First-principles data

Sc,P-codoped polar orthorhombic HfO$_2$ (Pca2₁) with 6.25% Sc and 6.25% P on the cation sites, fully relaxed, one Hf$_{28}$Sc$_2$P$_2$O$_{64}$ special quasirandom structure (SQS), single-domain, x_1 along the long axis and x_3 along P, with P referenced to fluorite
functional: LDA
remark: not checked against measurements
effective d33,f of a film clamped by its substrate, along c: -3.96 pm/V

polar orthorhombic HfO$_2$ (space group 29) with cation-site Lu at 6.25% and compensating O vacancies on 1.56% of the O sublattice, coherently strained (001) film, -2% biaxial, disorder represented by one Hf$_{30}$Lu$_2$O$_{63}$ quasirandom cell, single ferroelectric domain, 1-axis long, 3-axis parallel to the fluorite-referenced polarization
functional: r2SCAN+rVV10
remark: not checked against measurements
piezoelectric charge constant d$_{33}$,f of a clamped film, perpendicular to the film plane: -1.76 pm/V